Computed values

Calculations on calcium lanthanum sulfide (CaLa2S4) [I-42d] with DFT-r2SCAN yield a mean atomic volume of 23.6 Å^3/atom.
With r2SCANh, we obtain for BiZn8In7Al8O32 [C2/m] a mean atomic volume of 11.6 Å^3/atom.